1. amorphous SiO2 with 4.1 OH per nm², bis(acetylacetonato)dicarbonylruthenium adsorbed, 1.45 nm² cell: HSE06-D3(BJ)//r2SCAN+rVV10 (remark: not checked against measurements; one patch of a glass that a learned potential made; the slab has a lower form) molecular E_ads, negative for exothermic adsorption -1.38 eV
2. clean tungsten (110) surface, HfCl4 adsorbed on a full inhibitor layer of diethyl disulfide (bound by Et2S2 → 2 C2H5S*; 2.7 per nm²), less one molecule per cell,, 1.48 nm² surface unit cell: r2SCAN+rVV10 (remark: not checked against measurements; it binds more strongly between the inhibitors) molecular E_ads, negative for exothermic adsorption -0.61 eV
3. amorphous Si3N4 with surface densities of 4.3 NH2 and 4.3 NH per nm², bis(ethylcyclopentadienyl)ruthenium adsorbed on a full inhibitor layer of pivalic acid (bound by tBuCOOH + NH2* → C5H9O2* + NH3; 3.4 per nm²), less one molecule per cell,, 1.16 nm² surface unit cell: optB88-vdW//r2SCAN+rVV10 (remark: not checked against measurements; one patch of a glass that a learned potential made; the slab has a lower form) molecular E_ads, negative for exothermic adsorption -1.11 eV
4. clean ruthenium (0001) surface, tricarbonyl(trimethylenemethane)ruthenium adsorbed on a full inhibitor layer of bis(dimethylamino)dimethylsilane (bound by SiMe2(NMe2)2 → SiC6H17N2* + ½ H2; 1.9 per nm²), 1.57 nm² surface unit cell: rev-vdW-DF2//r2SCAN+rVV10 (remark: not checked against measurements) molecular E_ads, negative for exothermic adsorption -0.39 eV